First-principles data

crystal & symmetry & case & theory & remark & result \\
\hline
monoclinic InCuMg2Se4 & Cm & - & MACE-MPA-0 (machine-learned potential) & - & compression modulus 46 GPa \\
tetragonal AlInScY & P4mm & - & DFT (r2SCAN) & - & N(E) within ~0.2 eV of E_F 0.464 states/eV per atom; average Fermi velocity 3.818 10⁵ m/s \\
orthorhombic Zn2HgSeTe2 & Imm2 & +0.5% strain applied along the [010] axis & hybrid DFT (HSE06) & - & calculated smallest direct gap 1.048 eV; strain energy 0.134 meV/atom; σ_uniaxial (tensile > 0) 0.295 GPa \\
rhombohedral PbSrF6 & R-3 & at the lattice parameters of BaPbF6 & hybrid DFT (HSE06) & - & calculated VBM–CBM gap 5.08 eV \\
Mg4GeSe5 & I4/m & +1.5% biaxial strain in the (001) plane & DFT (r2SCAN) & - & lattice strain perpendicular to the (001) planes -0.711 % \\
SnHgS2 & P3m1 & +0.5% uniaxial strain along [11-20] & DFT (r2SCAN) & doubtful: it relaxed to a cell whose proportions differ from the given one's by over 8% & lowest optical phonon frequency at Γ (imaginary shown as negative) 14.25 cm-1 \\
cubic GaFe2Zr & Fm-3m & - & DFT-PBEsol & - & lowest optical phonon frequency at Γ (imaginary shown as negative) 199.5 cm-1 \\
MgZrRuRh & F-43m & - & r2SCAN-L & - & E_f -0.58 eV/atom \\
rhombohedral GaIn3Se3S & R3m & - & rev-vdW-DF2 & - & atomic volume 28.2 Å^3/atom \\
tetragonal GaPd8 & I4/mmm & - & PET-OMat-S (machine-learned potential) & - & E_f -0.22 eV/atom \\
PbZn3S2Se2 & Cmm2 & - & OFR2 & - & E_f -0.64 eV/atom \\
trigonal Al2Zn2Se3Te2 & P-3m1 & - & vdW-DF3-opt2 & - & atomic volume 25.1 Å^3/atom \\